First-principles data

According to r2SCAN meta-GGA, a Cu dopant on a Hf site (Cu_Hf) in HfO4Zr (P-1) (alloy with an ordered atomic arrangement) (remark: this charge state isn't settled) has a minimum Cu–O interatomic distance in charge state +3 of 1.82 angstrom and a distance of the Cu atom from the lattice site, charge +3 of 0.64 angstrom.
At the r2SCAN meta-GGA level, a Cu dopant on a Hf site (Cu_Hf) in monoclinic HfO2 (P2_1/c) (remark: this charge state isn't settled) shows a minimum Cu–O interatomic distance in charge state +3 of 1.79 angstrom and a distance of the Cu atom from the lattice site, charge +3 of 0.87 angstrom.